Computed values

r²SCAN+rVV10 gives Ge40Sb7 (P31m) an energy of formation of 0.07 eV per atom.

r²SCAN+U predicts that ZnIn3V4O16 (P2/m) has an energy of formation of -2.08 eV per atom.

r²SCAN+U gives CoNiO2 (R-3m) an energy of formation of -0.89 eV per atom.

r2SCAN gives BeNi4Ta (I4/mmm) an energy of formation of -0.37 eV per atom.

r2SCAN gives Sc2Ge3Te (Cmcm) an energy of formation of -0.72 eV per atom.

r²SCAN+rVV10 gives SnZnRu2 (Fm-3m) an energy of formation of -0.08 eV per atom.

r²SCAN+rVV10 predicts that Ba3Cu2Ge2 (Immm) has an energy of formation of -0.41 eV per atom.

r2SCAN predicts that TiHfC2 (R-3m) has an energy of formation of -0.99 eV per atom.